First-principles data

SrIr2Sn2 (I4/mmm), 119Sn Mössbauer spectrum by DFT (r2SCAN) → Sn isomer shift relative to CaSnO₃ or SnO₂ 1.61 mm/s, electric quadrupole splitting at the tin nucleus -0.65 mm/s, Sn-site V_zz 7.86 ×10²¹ V/m², Sn-site field-gradient asymmetry parameter 0.00